Calculated properties

Compound; Case; Theory; Remark; Result
a bilayer of SnSSe (S-Sn-Se from the bottom) on HfSe2 in AbC BcA stacking; sites lettered from the bottom, anions in capitals, strained to a common lattice; DFT-LDA; "not checked against measurements; rough, as the gap is nearly or fully closed"; "stacking energy relative to AbC AbC 32.90 meV per unit cell; distance from the top atomic plane of the lower layer to the bottom atomic plane of the upper layer 2.937 Å; electrostatic potential jump from the vacuum below to the vacuum above 129.8 mV; frequency of the shearing vibration between rigid layers 12.1 cm⁻¹; rigid-layer breathing mode frequency 29.8 cm⁻¹"
a bilayer of SnSSe (S-Sn-Se from the bottom) on SnS2 in AbC BcA stacking; sites lettered from the bottom, anions in capitals, strained to a common lattice; rev-vdW-DF2; "not checked against measurements; sensitive to the choice of valence shells"; "stacking energy relative to AbC AbC 21.23 meV per unit cell; distance from the top atomic plane of the lower layer to the bottom atomic plane of the upper layer 3.013 Å"
parallel bilayer of CdBr2 with its upper layer shifted 5/6 of the cell's long diagonal from AbC CaB stacking; lateral sites named A, B, C from below, anions in upper case, cations in lower case, AbC AbC at 1/3; r2SCAN+rVV10; not checked against measurements; "stacking energy relative to AbC AbC 39.70 meV per unit cell; distance from the top atomic plane of the lower layer to the bottom atomic plane of the upper layer 3.585 Å"
a bilayer of BiTeBr (Br-Bi-Te from the bottom) on BiTeBr (Te-Bi-Br from the bottom) with its upper layer shifted 7/12 of the cell's long diagonal from AbC CaB stacking; sites lettered from the bottom, anions in capitals, AbC AbC is at 1/3; r2SCAN+rVV10; not checked against measurements; "stacking energy relative to AbC AbC 9.90 meV per unit cell; distance from the top atomic plane of the lower layer to the bottom atomic plane of the upper layer 3.078 Å"
bilayer of ZrSSe (S-Zr-Se from the bottom) on ZrSe2 in AbC CaB stacking; registry given bottom first, anions in caps, strained to a shared lattice constant a; DFT-LDA; "not checked against measurements; rough, as the gap is nearly or fully closed"; "stacking energy relative to AbC AbC 77.35 meV per unit cell; distance from the top atomic plane of the lower layer to the bottom atomic plane of the upper layer 3.367 Å; electrostatic potential jump from the vacuum below to the vacuum above -103.8 mV"
a bilayer of ZrSSe (Se-Zr-S from the bottom) on HfSe2 in AbC BcA stacking; sites lettered from the bottom, anions in capitals, strained to a common lattice; rev-vdW-DF2; "not checked against measurements; sensitive to the choice of valence shells"; "stacking energy relative to AbC AbC 34.34 meV per unit cell; distance from the top atomic plane of the lower layer to the bottom atomic plane of the upper layer 3.179 Å"
upper-layer-shifted HfSSe/SnS2 bilayer, 1/6 of the long diagonal from AbC CaB, with HfSSe on top ordered S-Hf-Se from the bottom; commensurate cell strained to a common lattice, A/B/C lettering from the lowest plane up, upper case for anions, AbC AbC at a shift of 1/3; r2SCAN+rVV10; not checked against measurements; "stacking energy relative to AbC AbC 47.40 meV per unit cell; distance from the top atomic plane of the lower layer to the bottom atomic plane of the upper layer 3.405 Å; electrostatic potential jump from the vacuum below to the vacuum above -81.4 mV"
a parallel bilayer of MgBr2 with its upper layer shifted 5/12 of the cell's long diagonal from AbC CaB stacking; sites lettered from the bottom, anions in capitals, AbC AbC is at 1/3; r2SCAN+rVV10; not checked against measurements; "stacking energy relative to AbC AbC 6.42 meV per unit cell; distance from the top atomic plane of the lower layer to the bottom atomic plane of the upper layer 3.349 Å"
upper-layer-shifted HfSSe/HfSe2 bilayer, 5/6 of the long diagonal from AbC CaB, with HfSSe on top ordered S-Hf-Se from the bottom; commensurate cell strained to a common lattice, A/B/C lettering from the lowest plane up, upper case for anions, AbC AbC at a shift of 1/3; r2SCAN+rVV10; not checked against measurements; "stacking energy relative to AbC AbC 52.87 meV per unit cell; distance from the top atomic plane of the lower layer to the bottom atomic plane of the upper layer 3.453 Å; electrostatic potential jump from the vacuum below to the vacuum above -66.8 mV"
MgCl2-on-HfS2 parallel bilayer in AbC CaB stacking (sites lettered from the bottom, anions in capitals); registry given bottom first, anions in caps, strained to a shared lattice constant a; r2SCAN+rVV10; not checked against measurements; "stacking energy relative to AbC AbC 55.50 meV per unit cell; distance from the top atomic plane of the lower layer to the bottom atomic plane of the upper layer 3.664 Å; electrostatic potential jump from the vacuum below to the vacuum above 80.2 mV"
a bilayer of ZrSSe (Se-Zr-S from the bottom) on ZrSSe (S-Zr-Se from the bottom) in AbC BcA stacking; sites lettered from the bottom, anions in capitals; rev-vdW-DF2; "not checked against measurements; sensitive to the choice of valence shells"; "stacking energy relative to AbC AbC 35.86 meV per unit cell; distance from the top atomic plane of the lower layer to the bottom atomic plane of the upper layer 3.165 Å"
upper-layer-shifted ZrSSe/ZrS2 bilayer, 5/6 of the long diagonal from AbC CaB, with ZrSSe on top ordered S-Zr-Se from the bottom; commensurate cell strained to a common lattice, A/B/C lettering from the lowest plane up, upper case for anions, AbC AbC at a shift of 1/3; r2SCAN+rVV10; not checked against measurements; "stacking energy relative to AbC AbC 50.81 meV per unit cell; distance from the top atomic plane of the lower layer to the bottom atomic plane of the upper layer 3.356 Å; electrostatic potential jump from the vacuum below to the vacuum above -50.6 mV"